First-principles data

Crystal & Symmetry & Case & Functional & Remark & Result \\
\hline
gas-phase ion-pair formation e⁻ + WCp(NO) → WCp⁺ + NO⁻ + e⁻ & - & - & PBE0-D3(BJ)//ωB97X-D3(BJ) & not checked against measurements; a ground state's spin is unsure & thermochemical threshold energy at 0 K 9.96 eV \\
bare Cu(111) & - & C atom (bonded to 3 F and C; one of 2 alike) of intact adsorbed hexafluoroacetylacetone (enol), coverage 1.14 per nm² & RPBE ΔSCF on r2SCAN+rVV10 geometries & not checked against measurements & core-level C 1s binding-energy shift (relative to C bonded to 3 F and C in gaseous Hhfac, 1.34, 1.34, 1.34 and 1.52 Å from its heavy neighbours, after adding the adsorbate-free surface's work function) -3.05 eV \\
polar orthorhombic (Pca21) Hf0.5Zr0.5O2 with Ce on 6.25% of the cation sites & - & clamped to the polar phase's (111) plane at -1% biaxial strain, in its own lowest orientation, one quasi-random Hf15Zr15Ce2O64 cell & PBEsol & not checked against measurements & calculated band gap (counting any defect levels) 2.13 eV \\
C54 TiSi2(001) / 7 atomic planes of N-terminated rock-salt TiN(111) / C54 TiSi2(001) junction & - & in bottom-up order, commensurate supercell of 3:7:3 surface cells, at most 3% strain, close-packed directions of adjacent crystals misoriented by 18° then 18°, a shortest and c longest & r2SCAN & an idealized interface & interlayer spacing (between the lower TiSi2 and the TiN) 1.63 Å; shortest Si-N distance (between the lower TiSi2 and the TiN) 1.81 Å; shortest Si-Ti distance (between the lower TiSi2 and the TiN) 2.91 Å; shortest Ti-N distance (between the lower TiSi2 and the TiN) 1.92 Å; shortest Ti-Ti distance (between the lower TiSi2 and the TiN) 2.75 Å \\
gas-phase reaction Al(iPr)3 → AlH(iPr)2 + propene & - & - & r2SCAN-D4//PBE0-D3(BJ) & the same calculation in ωB97M-V missed its lab check; the saddle lies below the separated products & activation enthalpy at 298 K (one step) 95.8 kJ/mol \\
RuAl(110) surface carrying 4.0 Cl atoms per nm² on its terrace & - & etch step *AlCl + *Cl → AlCl2(g) (the Al is an adatom, and takes Cl from the terrace), A = 1.00 nm² per surface cell & r2SCAN+rVV10 & not checked against measurements; r2SCAN+rVV10's magnetism here may be an artefact; the open-shell product is less sure & reaction energy (to the separated products) 3.98 eV; desorption energy of the gaseous product 3.72 eV; desorption energy of the gaseous product (from its lowest adsorbed form found) 3.82 eV \\
amorphous In-Ga-Zn-O (In:Ga:Zn = 1:1:4) & - & O atom (bonded to 2 In and 2 Zn; 2.76 Å from the defect) at an O vacancy (charge +2; the missing O was bonded to 1 In, 1 Ga and 1 Zn; nearest metals In at 2.3 Å, Zn at 2.5 Å, Ga at 2.7 Å, In at 3.4 Å and In at 3.5 Å) & r2SCAN & such values missed their lab check; a learned potential made the glass & quadrupole coupling C_Q of ¹⁷O 2.89 MHz; field-gradient asymmetry η 0.82 \\
amorphous In-Ga-Zn-O (In:Ga:Zn = 3:2:1) & - & O atom (bonded to 1 In and 2 Ga; 2.70 Å from the defect) at an O vacancy (charge +2; the missing O was bonded to 2 In and 1 Ga; nearest metals In at 2.2 Å, Ga at 2.3 Å, In at 2.6 Å, In at 3.0 Å and Ga at 3.4 Å) & r2SCAN & not checked against measurements; a learned potential made the glass; without the cell's charged background, about 0.2 eV higher per unit of positive charge; with the core hole its sign may differ & initial-state O 1s binding-energy shift (relative to its element's mean in the defect-free film) 0.39 eV; initial-state O 1s binding-energy shift (relative to the same atom without the defect) 0.25 eV \\
amorphous InGaZnO4 with 6.9 OH per nm² & - & surface O atom (bonded to 2 Zn, and to B of the adsorbate; accepting an H bond from O; 1.2 Å below the adsorbate-free surface's top heavy atom) beside intact adsorbed BCl3, coverage 0.86 per nm² & PBEsol ΔSCF on r2SCAN+rVV10 geometries & its lab check passed, but had no case like this; one small patch, and a learned potential made the glass; the surface is metastable, as it has a lower form; a bond of the surface opens & core-level O 1s binding energy (from the vacuum level of the adsorbate-free surface, calibrated to one measured line) 536.07 eV; core-level O 1s binding-energy shift (relative to the substrate's own line) 1.42 eV \\
amorphous In-Ga-Zn-O (In:Ga:Zn = 4:1:1) & - & O atom (bonded to 2 In and 1 Ga; 3.34 Å from the defect) at interstitial H (charge -1; as H on metal; nearest metals In at 1.8 Å, In at 2.5 Å, In at 2.9 Å, Zn at 3.3 Å and Zn at 3.5 Å) & LAK on r2SCAN geometries & such values missed their lab check; a learned potential made the glass; usually not the lowest form at this charge; includes a lasting rearrangement of the glass; the sign means little, as η is near 1 & quadrupole coupling C_Q of ¹⁷O -2.57 MHz \\
non-crystalline Al$_{2}$O$_{3}$ with 7.2 F atoms per square nanometre & - & reaction Al* + 3 F* + 3 SiH4(g) → Al vacancy + AlH3(g) + 3 SiH3F(g) at a top Al atom (originally bonded to 2 O and 2 F), A = 1.11 nm² per surface cell & HSE06-D3(BJ)//r2SCAN+rVV10 & r2SCAN+rVV10 missed its lab check on which materials etch; one patch of a glass that a learned potential made; the surface is metastable, as it has a lower form & overall reaction energy per atom removed 5.03 eV \\
gaseous Se(SiH3)2 & - & name: bis(silyl)selenium & binary-encounter-Bethe (BEB) theory on Hartree-Fock orbitals with an ωB97M-V threshold & not checked against measurements & peak total electron-impact ionization cross section 12.8 Å²; electron energy at the peak of the ionization cross section 59 eV \\
MoCl$_{4}$ on H/Mo(110) at an H precoverage of 5.3 atoms/nm² & - & lateral cell area: 1.12 nm² & r2SCAN+rVV10//rev-vdW-DF2 & the same calculation in rev-vdW-DF2 missed its lab check on clean surfaces; it may split as it lands; an adsorbed state may be short-lived & change in adsorption energy from the clean surface (positive if weaker) 0.04 eV \\
gas-phase dissociative ionization e⁻ + SiMeI2 → SiMeI⁺ + I + 2 e⁻ & - & - & CCSD(T)//ωB97X-D3(BJ) & not checked against measurements & thermochemical threshold energy at 0 K 10.14 eV \\
amorphous SiO2 & - & one He atom, at one cell's lowest site, centred 3.23 Å from the nearest atom of the undisturbed glass, closest contact He to O 3.23 Å & rev-vdW-DF2 on r2SCAN+rVV10 geometries & not checked against measurements; a learned potential made the glass & solution energy (from the free gas, negative if bound) -0.06 eV \\
reaction Ni(cyclo[C(CHCH3)CHCHCHCH])(EtCp)* → Ni(EtCp)* + cyclo[C(CHCH3)CHCHCHCH]* on Al/Ni-terminated NiAl(110) & - & - & optB88-vdW//rev-vdW-DF2 & this method puts whole depositions too far uphill & reaction energy (each species adsorbed separately) -1.16 eV \\
Al(C$_{2}$H$_{5}$)$_{3}$_ad → Al(C$_{2}$H$_{5}$)$_{2}$_ad + C$_{2}$H$_{5}$_ad on CuAl$_{2}$(001) (θ phase, Al-terminated, 1.1 preadsorbed acac/nm²) & - & 1.83 nm² cell, acac: acetylacetonate & harmonic transition-state theory on r2SCAN+rVV10//rev-vdW-DF2 & the same calculation in rev-vdW-DF2 missed its lab check on clean surfaces' barriers; the surface itself rearranges; it may split as it lands; may be too fast, as any rise to the separated fragments isn't counted & log10 of the forward rate constant in s⁻¹ (200 °C) 9.2; log10 of the forward rate constant in s⁻¹ (300 °C) 9.8; log10 of the forward rate constant in s⁻¹ (400 °C) 10.3 \\
tetragonal (P42/nmc) ZrO2 & - & clamped to the polar phase's (001) plane at -1% biaxial strain, in its own lowest orientation & LDA & not checked against measurements & mean optical permittivity 5.58 \\
C2H6 adsorbed on Si-terminated ZrSi2(021) (axes c < a < b) & - & - & rev-vdW-DF2 & this method missed its lab check & adsorption energy (negative if bound) -0.20 eV; formation energy (against CH4(g) and H2(g)) 0.51 eV \\
scission of the boron–fluorine bond of the anion [BF$_{3}$-F]⁻ by aqueous OH⁻ & - & reactants plus 3 explicit H2O, etchant conc. 1 M, direct non-adduct route & ωB97M-V/SMD//B3LYP-D4 & this method missed its lab check; continuum solvation is poor at so high a charge & Gibbs energy barrier at 25 °C (largest rise from the reactants or any minimum reached first) 189.2 kJ/mol; log10 of the Eyring rate per bond in s⁻¹ (25 °C, 1 mol/L of etchant) -20.4; log10 of the second-order Eyring rate constant per bond in L mol⁻¹ s⁻¹ (25 °C, dilute limit) -20.4 \\
trigonal Ta$_{2}$N & P$\bar{3}$1m & Mo diffusion by exchange with a vacancy, substitutional on the Ta site, paired with V_Ta & optB86b-vdW on r2SCAN geometries & not checked against measurements & solute-vacancy binding energy (positive if they attract) 0.23 eV \\
magnesium at the coincidence-lattice interface between the (110) face of Mo and the (0001) face of Ru & - & solute coverage 1 atom per 1.05 nm², 15:16 coincidence cell, 24.7° rotation, Ru strained 3% and 0.9% & r2SCAN & this method missed its lab check; an idealized interface, with no sites tried inside the Ru & Rice-Wang change in the work of separation per solute atom (negative if embrittling) (solute on the Mo fracture surface) -0.90 eV; change in the work of separation per area (solute on the Mo fracture surface) -0.14 J/m² \\
amorphous oxide of In and Ga in the atomic ratio 3:1 & - & O atom (bonded to 2 In and 1 Ga; 2.95 Å from the defect) at an O vacancy holding one H (charge +1; as H on metal; the missing O was bonded to 3 In and 1 Ga; nearest metals In at 2.1 Å, In at 2.4 Å, In at 2.5 Å, Ga at 3.2 Å and Ga at 3.4 Å) & LAK on r2SCAN geometries & such values missed their lab check; a learned potential made the glass; includes a lasting rearrangement of the glass & quadrupole coupling C_Q of ¹⁷O 4.62 MHz \\
interstitial H near the interface of SiO2 on Si(001) under 1.5% biaxial compression & - & 8.3 Å deep in the Si from interface 1, bonds to 2 Si at charge +1 vs. 1 Si at charge -1 & HISS & one site in one model; a metastable level in HSE06; the same calculation in HSE06 missed its lab check & transition level above valence band of Si (+1/0) 1.05 eV; transition level above valence band of Si (0/-1) 0.84 eV \\
cubic CuSe$_{2}$ & Pa$\bar{3}$ & r²SCAN geometry & r2SCAN + SOC + Boltzmann transport with a constant mean free path & the same calculation in r2SCAN missed its lab check & ordinary weak-field Hall coefficient at 295 K (negative if electron-like) 2.06 ×10⁻¹⁰ m³/C \\
gaseous BCl(PH3) & - & name: chloro(phosphine)boron & r2SCAN-D4//ωB97X-D3(BJ) & not checked against measurements & anion vertical detachment energy (the anion is rearranged) 0.94 eV \\
gas-phase abstraction Ru(CH2CHCHCH2)(PhEt) + OH → Ru(cyclo[C(CHCH3)CHCHCHCHCH])(CH2CHCHCH2) + H2O & - & PhEt: ethylbenzene & r2SCAN-D4//ωB97X-D3(BJ) & the same calculation in ωB97M-V missed its lab check on transition metals' reaction enthalpies & reaction enthalpy at 298 K -129.0 kJ/mol \\
atomic F on the bare ($\bar{1}$11) surface of monoclinic HfO$_{2}$ & - & surface concentration 0.76E14 cm-2 & HSE06-D3//r2SCAN+rVV10 & not checked against measurements & adsorption energy (negative if bound) -2.85 eV; adsorption energy (against half a free F2 molecule) -2.08 eV \\
Au self-diffusion along the Σ11 (113)[1-10] symmetric tilt grain boundary in fcc Au & - & - & RPBE & the same calculation in r2SCAN missed its lab check; may depend on the cell's width & activation energy in the easiest direction minus the bulk's -0.31 eV \\
C2 adsorbed on Co/Si-terminated CoSi2(110) & - & - & rev-vdW-DF2 & - & shortest bond from adsorbate C to surface Si 1.83 Å; shortest bond from adsorbate C to surface Co 2.06 Å; C-C bond length within the adsorbate 1.28 Å \\
gas-phase dissociative ionization e⁻ + SeMe(CF3) → SeMe⁺ + CF3 + 2 e⁻ & - & - & B2GP-PLYP-D3(BJ)//ωB97X-D3(BJ) & not checked against measurements & thermochemical threshold energy at 0 K 11.47 eV \\
non-crystalline TiO$_{2}$ & - & reaction Ti-O + NH3 → Ti-NH2 + H-O of one molecule with one Ti-O bond, reactant state with the molecule at one representative scissile bond (2.02 Å), target Ti centre bound to 6 O, leaving-group O bound to 3 Ti at 109° and 129° to the scissile bond & r2SCAN+rVV10 & a learned potential made the glass; other bonds change too & Bader charge of the attacked Ti 2.28 e; Bader charge of the leaving O -1.12 e; Bader charge of the molecule's N -1.31 e; Bader charge of the transferred H 0.50 e \\